| formula | case | functional | shortest bond from adsorbate Cl to surface Co [Å] |
|---|---|---|---|
| Cl adsorbed as a single atom on CoSi(100) with Co/Si termination and 3.4 CH2CHCH2 units per nm² preadsorbed | slab area 1.17 × 10⁻¹⁴ cm² per cell | rev-vdW-DF2 | 2.24 |